Crystal  Symmetry  System  Theory  Remark  Work function [eV]
AlCu5Co  R3m, rhombohedral  (11-20)-oriented surface, 5.1 Å slab  r2SCAN+rVV10  -  4.39
RhIr2  P-3m1, trigonal  (10-11)-oriented surface, 11.0 Å slab  HISS  -  5.41
Pt4Cu5  I4/mmm  (100) surface, 3.9 Å film  HSE06 hybrid DFT  -  4.77
InMgBa4  P4/mmm, tetragonal  (1 1 0)-oriented surface, 9.0 Å slab  DFT (PBEsol)  -  2.64
CuAuCaGe2  I-4m2, tetragonal  (1 0 0)-oriented surface, 8.5 Å slab  DFT (PBEsol)  -  4.19
LaRu2B2  Fddd  (010) surface, 6.8 Å film  HSE03  -  3.93
Ir2B3  P63/mmc, hexagonal  (10-10)-oriented surface, 8.0 Å slab  DFT (PBEsol)  -  5.26
In5Au3Sb  Imm2, orthorhombic  (0 1 0)-oriented surface, 13.9 Å slab  BEEF-vdW  -  4.21
AlRu2La2  Immm, orthorhombic  (1 0 0)-oriented surface, 6.0 Å slab  rev-vdW-DF2  -  3.22
Rh3Cr  P-6m2, hexagonal  (11-20)-oriented surface, 5.3 Å slab  DFT (PBEsol)  -  4.69
GaPd2Y  Pnma, orthorhombic  (1 1 0)-oriented surface, 7.6 Å slab  optPBE-vdW  -  4.10
Cu3Ir  P4/nmm, tetragonal  (1 0 0)-oriented surface, 6.7 Å slab  DFT (PBEsol)  -  4.74
Sn2AuPd8  Immm, orthorhombic  (0 0 1)-oriented surface, 12.0 Å slab  DFT (PBEsol)  -  4.86
Sc5SiTe4  I4/m, tetragonal  (1 0 0)-oriented surface, 18.2 Å slab  DFT (PBEsol)  -  3.34
IrRuO4  I41md, tetragonal  (1 1 0)-oriented surface, 4.5 Å slab  r2SCAN meta-GGA  -  5.84
U2Ni2Sn  P4/mbm  (100) surface, 10.0 Å film  DFT-LDA  -  3.72
Y4CuIn  P21/m  (010) surface, 10.4 Å film  HSE06 hybrid DFT  -  2.59
SnCo2Zr2  Cmmm, orthorhombic  (1 1 0)-oriented surface, 14.9 Å slab  r2SCAN meta-GGA  -  3.48
Al4Pt2Co  R-3m, rhombohedral  (0001)-oriented surface, 20.3 Å slab  HSEsol+SOC  doubtful  4.39
BiSn2AgNi3  Cm, monoclinic  (0 1 0)-oriented surface, 10.4 Å slab  DFT (PBEsol)  -  4.49
PbYb  P4/mmm, tetragonal  (1 0 1)-oriented surface, 8.3 Å slab  MS-PBEl  -  3.45
PdCo4  R-3m, rhombohedral  (11-20)-oriented surface, 7.6 Å slab  r2SCAN meta-GGA  -  4.41
RuTaZr  -  (110) thin film, around 11 angstroms thick, outermost ruthenium swapped out for rhodium  HSE06 hybrid DFT  -  4.12
La4YIn5  P4/mmm  (110) surface, 8.1 Å film  optB88-vdW  doubtful: the cell's symmetry or starting geometry may have kept it from a lower structure  3.56
Ga2Mg3Ba  C2/m, monoclinic  (1 1 0)-oriented surface, 8.8 Å slab  r2SCAN meta-GGA  -  3.03
IrRu3  P-6m2, hexagonal  (11-20)-oriented surface, 8.1 Å slab  r2SCAN+SOC  -  4.54
GaMo4GeC2  P-6m2, hexagonal  (11-20)-oriented surface, 4.6 Å slab  r2SCAN meta-GGA  -  4.13
Rh4WMg3  I4/mmm, tetragonal  (1 0 0)-oriented surface, 6.5 Å slab  HSE06 hybrid DFT  -  4.38
NbCoGe  Pnma  (100) surface, 9.4 Å film  vdW-DF3-opt2  -  4.91
Al4CoRh2Ir  R-3m, rhombohedral  (11-20)-oriented surface, 10.4 Å slab  DFT-LDA  -  5.07
NiPdTaTe3  P21/m, monoclinic  nanosheet, 2 layers thick  r2SCAN meta-GGA  -  4.66
PdSrP  P213, cubic  (0 0 1)-oriented surface, 12.7 Å slab  BEEF-vdW  -  3.80